{"formula": "AlBaGe", "sg": "P-6m2, No. 187", "case": "under biaxial strain of +1.5% in the (0001) plane", "xc": "PET-OMAD-S (machine-learned potential)", "lowest Γ-point phonon frequency excluding acoustic modes (imaginary reported as negative) [cm⁻¹]": 45.31}